Calculated properties

Compound & Space group & System & Theory & Remark & Result \\
\hline
ScZr$_{4}$TiSi$_{4}$ & P4/m & Ge incorporated on the Si sublattice (GeSi), 1 of 16 replaced & DFT (PBEsol) & - & density of states within about 0.4 eV of the Fermi level 0.828 states/eV per atom \\
(11-20)-oriented ZnMoF$_{6}$ surface & R-3 & t$_{film}$ = 5.2 Å & DFT (PBEsol) & - & surface energy 0.46 J/m2 \\
(110)-oriented ZnBr$_{2}$ surface & I-42d & t$_{film}$ = 6.1 Å & DFT (PBEsol) & - & electron affinity 3.68 eV \\
(111)-oriented Mg$_{2}$Rh$_{6}$C surface & Fm-3m & t$_{film}$ = 18.1 Å & r²SCAN+D3(BJ) & - & density of states within about 0.2 eV of the Fermi level 0.718 states/eV per atom \\
TaNbCN & P3m1 & F substituting for N, 25% F & TPSS & - & density of states within about 0.4 eV of the Fermi level 0.397 states/eV per atom \\
WC-type MoN & P-6m2 & Na substituting for Mo, 1 in 27 & DFT-LDA & doubtful: it includes the strain energy of another functional's geometry & substitution energy -0.32 eV \\
Ca2Pt3NiSi4 & P-4m2 & neutral Pt vacancy (4-fold site), 30-atom cell & AM05 & - & density of states within about 0.4 eV of the Fermi level 0.468 states/eV per atom \\
Sn$_{4}$SiGe$_{3}$ & P3m1 & - & GFN1-xTB (tight binding) & - & energy of mixing from SnGe and SnSi in the P63/mmc structure -39.13 meV/atom \\